According to r2SCAN+U, NaMnGeF5 [C2/c] has a distance between the nearest germanium and fluorine atoms of 1.90 Å, a distance between the nearest manganese and fluorine atoms of 2.14 Å and a distance between the nearest sodium and fluorine atoms of 2.22 Å.
According to r2SCAN, Li3UV2S6 [C2/m] has a cell volume per atom of 17.6 Å³ per atom.